First-principles data

Crystal	Symmetry	System	Functional	Cell parameter along the c axis [Å]	Calculated density [g/cm3]	⟨d<sub>NN</sub>⟩ [Å]	Shortest Al nearest-neighbour distance [Å]	Distance from Al to its farthest first-shell neighbor [Å]	Average transverse strain [%]
ordered Sc<sub>0.8</sub>Al<sub>0.2</sub>N	#139	uniaxial strain ε = +2% along [100]	GGA-PBE	21.95	4.132	2.148	2.062	2.251	-0.344